Computed values

LaSO (space group Cmce), N_S, 12.5% N doping | PBEsol (remark: doubtful) | net spin moment of the cell: 1 μB
rock-salt lead(II) telluride, neutral Pb_i, supercell of 32 atoms | PBE (remark: doubtful: the moment doesn't fit the electron count, so bands are partly filled on this k-mesh) | net spin moment of the cell: 0.978 μB | largest spin moment on one atom: 0.067 μB
SnWO5 (space group Pm), vanadium replacing W (site 1 of 2), site fraction 1/4 | vdW-DF-cx (remark: doubtful: the moment doesn't fit the electron count, so bands are partly filled on this k-mesh) | net spin moment of the cell: 0.803 μB | largest spin moment on one atom: 0.113 μB
WMoS2Se2 (space group Pm), Sb substituting for Se (site 1 of 4), 1 in 8 | PBE+D3(BJ) (remark: doubtful) | net spin moment of the cell: 0.202 μB | largest spin moment on one atom: 0.030 μB